DFT results

| Crystal | Symmetry | Method | Polycrystalline longitudinal elastic wave velocity vl [km s⁻¹] | Polycrystalline shear wave velocity [km s⁻¹] | θD from elastic constants [K] |
|---|---|---|---|---|---|
| Hf2ZrVN4 | Pmmm, orthorhombic | DFT-PBEsol | 6.763 | 3.898 | 581.1 |
| SrKTlO2 | C2/m, monoclinic | r²SCAN+D3(BJ) | 3.476 | 1.985 | 239.8 |
| Ra2Mg4Se5S | C2, monoclinic | DFT-PBEsol | 4.035 | 2.262 | 253.0 |
| Mg3ZnO | Pm-3m | SevenNet-0 (machine-learned potential) | 6.290 | 4.015 | 530.1 |
| Tl3TaTe4 | I-43m, cubic | PET-OMat-S (machine-learned potential) | 1.643 | 0.637 | 64.13 |
| GaAlB2N4 | Cm, monoclinic | DFT-PBEsol | 10.58 | 6.277 | 1028 |
| BeInAlSe3S | P1, triclinic | DFT-PBEsol | 4.299 | 2.436 | 284.3 |
| RhPdZnGa | F-43m | MACE-MPA-0 (machine-learned potential) | 4.616 | 2.027 | 281.5 |